| compound | space group | system | theory | remark | result |
|---|---|---|---|---|---|
| YBiMgSe4 | P2/m, no. 10 | - | HSE06 | - | calculated smallest direct band-gap energy E_g,dir 2.18 eV; calculated band gap with SOC 1.63 eV |
| Be2PH | R-3m, no. 166 | - | HSE06 | - | volume 12 Å³ per atom |
| GeSi2As3 | C2/m | - | r2SCAN | - | volumetric mass density 4.00 g/cm^3; energy above the lowest-energy combination of other phases -2 meV/atom; cohesive energy E_c 3.74 eV per atom |
| Ti2AlN | P63/mmc | - | r2SCAN | - | weighted surface energy of the Wulff shape 2.093 J/m²; proportion of the equilibrium particle surface occupied by the dominant facet type 44 %; flatness of the Wulff construction 1; elongation ratio of the Wulff shape 1.29; sphericity of the equilibrium crystal shape 0.93; energy of formation of a 5 nm nanocrystal -1.069 eV per atom |
| monoclinic InTaO4 | - | S at an interstitial site (S_i) | the study of a defect (r2SCAN, against HSE06's band edges) | - | E_form (mid-gap Fermi level, growth conditions favoring the defect) 4.56 eV; interstitial E_f at E_F = E_g/2 (elemental chemical potential) 4.56 eV |
| In2SiS | I-42d, no. 122 | - | the study of doping limits (r2SCAN, against HSE06's band edges) | - | E_C − E_F at the n-type doping limit -0.44 eV; p-type Fermi level limit above E_v 0.73 eV; larger of the n-type and p-type doping limits 0.73 eV |
| NdPS | Pnma, no. 62 | (001) surface | r2SCAN+rVV10 | 4f levels left out | ionization potential (IP) 5.6 eV |
| Zr4PtAl | I422, no. 97 | (211) surface | r2SCAN | - | surface formation energy 1.7 J/m² |
| Sc4AgZn3 | P4/mmm, no. 123 | (001) surface | r2SCAN | - | surface formation energy 1.4 J/m² |
| Te2SO7 | Pmn21 | - | r2SCAN+D4 | - | magnetic moment per atom 0.0 μB/atom |
| CuAlSiO4 | I-4, no. 82 | spin polarisation off | r2SCAN | - | volume 12 Å³ per atom |
| LaRhGe | Pnma, no. 62 | - | PBEsol | - | magnetic moment per atom 0.0 μB/atom |
| ZrRu3C | Pm-3m | compare: mixture | BEEF-vdW | - | BEEF-vdW formation energy -0.334 eV per atom; BEEF-vdW ensemble spread in E_form 0.061 eV per atom; uncertainty in the energy above the competing-phase mixture 52 meV/atom; fraction of the ensemble in which it is lower in energy than the mixture of competing phases 45 % |
| Y2Ni12P7 | P-6, no. 174 | (11-20) surface, spin polarisation off | r2SCAN | - | surface formation energy 1.6 J/m² |
| CaGa2Te4 | Cccm, no. 66 | element: Te | r2SCAN, initial state alone | - | average Te 3d5/2 binding energy in the initial-state approximation 571.20 eV; maximum Te 3d5/2 BE difference between sites (initial-state estimate) 0.01 eV |
| NdNiGa4 | Cmcm, no. 63 | - | r2SCAN | - | bulk modulus 91 GPa |
| Y2Mn2O7 | Fd-3m, no. 227 | - | HSE06, on the structure from r2SCAN | - | clamped-ion dielectric permittivity ε(∞) 6.10 |
| NiCu15 | P-6m2, no. 187 | O at an interstitial site (O_i) | r2SCAN | - | binding energy of an extra oxygen atom to the host lattice 0.31 eV; V(host + one O atom) − V(host) 11.0 Å³; change in total magnetic moment of the cell on adding one O atom 0.00 Bohr magnetons |
| ordered Mg0.5Cd0.25Zn0.25Se | I-42m, no. 121 | - | r2SCAN+rVV10 | - | volume 26 Å³ per atom |
| Cu2BeGeTe4 | I-4, no. 82 | - | the study of doping limits (r2SCAN, against HSE06's band edges) | - | E_C − E_F at the n-type doping limit 0.194 eV; p-type Fermi level limit above E_v -0.15 eV |
| Sc11Ga20TcO48 | F222 | - | r2SCAN0 | - | calculated smallest direct band-gap energy E_g,dir 4.51 eV; volumetric mass density 5.43 g/cm^3; energy above the lowest-energy combination of other phases 69 meV/atom |
| Y4AsTe3 | Cmmm, no. 65 | - | r2SCAN+rVV10 | - | elastic shear modulus 38 GPa; Young's modulus 97 GPa |
| Al5C3N | P63/mmc | interstitial As | the study of a defect (r2SCAN, against HSE06's band edges) | - | E_form (mid-gap Fermi level, growth conditions favoring the defect) 6.07 eV; interstitial E_f at E_F = E_g/2 (elemental chemical potential) 5.20 eV |
| Y2Si2O7 | P21/m | (001) surface | r2SCAN+rVV10 | - | ionization potential (IP) 7.5 eV |